## tetragonal francium rubidium vanadium telluride (FrRb2VTe4) [I-42m, tetragonal]
PBEsol results
energy of formation: -0.65 eV/atom

## trigonal lanthanum cerium copper silicide (LaCeCu2Si2) [P-3m1, trigonal]
PBEsol results
energy of formation: -0.58 eV/atom

## tetragonal intermetallic MnPtGa2 [P4/mmm, tetragonal]
MACE-MPA-0 (machine-learned potential) results
remark: not the ground state
energy of formation: -0.34 eV/atom

## tetragonal Na2AlBO4 [I-4, tetragonal]
PBEsol results
energy of formation: -2.45 eV/atom

## Be4FeSi [F-43m]
RPA@r²SCAN results
energy of formation: -0.20 eV/atom

## tetragonal intermetallic ReNi5Al [P4/mmm, tetragonal]
LDA results
remark: doubtful: it includes the strain energy of another functional's geometry
energy of formation: -0.01 eV/atom

## orthorhombic intermetallic Ti3NbAlCo [Amm2, orthorhombic]
PBEsol results
energy of formation: -0.20 eV/atom

## rhombohedral intermetallic V9Cr4 [R-3m, rhombohedral]
r²SCAN results
remark: doubtful: the run may have ended in a false, metastable or unconverged electronic or spin state
energy of formation: 0.34 eV/atom

## rhombohedral cobalt nickel oxide (CoNiO3) [R-3, rhombohedral]
PBEsol results
energy of formation: -1.02 eV/atom

## orthorhombic Cd2HgS2Se [Imm2, orthorhombic]
r²SCAN results
energy of formation: -0.59 eV/atom

## monoclinic magnesium copper indium sulfide (MgCu2In2S5) [Cc, monoclinic]
MS1 results
remark: doubtful: it includes the strain energy of another functional's geometry
energy of formation: -0.67 eV/atom

## rutile TiO2 [P4_2/mnm, tetragonal]
RPA@r²SCAN results
energy of formation: -3.19 eV/atom
experimental value: formation enthalpy = -944.6 kJ/mol (rutile, 298.15 K)

## monoclinic KRbCd2Co2Cl12 [C2, monoclinic]
PBEsol results
energy of formation: -1.11 eV/atom

## tetragonal vanadium silicide (V2Si) [I4/mcm, tetragonal]
AM05 results
remark: doubtful: it includes the strain energy of another functional's geometry
energy of formation: -0.50 eV/atom

## TaTiNbW4Cr [R-3m], R-3m order with 100% unlike pairs
r²SCAN+rVV10 results
energy of formation: 0.06 eV/atom

## monoclinic C10H8As3O6Ta [C2, monoclinic]
PBEsol results
remark: doubtful: it includes the strain energy of another functional's geometry
energy of formation: -0.19 eV/atom

## Ti2V4MoWC4 [Cm]
BEEF-vdW results
remark: doubtful: it includes the strain energy of another functional's geometry
energy of formation: -0.46 eV/atom

## hexagonal Ta2SiC [P6_3/mmc, hexagonal]
RPA@r²SCAN results
energy of formation: -0.58 eV/atom

## orthorhombic zirconium iron sulfide (ZrFeS2) [Pmma, orthorhombic]
PBEsol results
remark: not the ground state
energy of formation: -0.99 eV/atom

## hexagonal intermetallic Y2ZrCu6 [P6/mmm, hexagonal]
AM05 results
remark: doubtful: it includes the strain energy of another functional's geometry
energy of formation: -0.11 eV/atom

## cubic indium sulfide (InS) [Pm-3m, cubic]
RPA@r²SCAN results
energy of formation: -0.33 eV/atom
experimental value: InS (Pnnm): formation enthalpy = -138.1 kJ/mol, or -0.7157 eV/atom (298.15 K)

## tetragonal Al2Ge2O7 [P4_32_12, tetragonal]
OFR2 results
remark: doubtful: it includes the strain energy of another functional's geometry
energy of formation: -2.15 eV/atom

## C18H10Cl2N2O4 [P21/c]
r²SCAN+D3(BJ) results
energy of formation: -0.22 eV/atom

## rhombohedral intermetallic Hf2Ti3Fe [R-3m, rhombohedral]
r²SCAN results
energy of formation: -0.02 eV/atom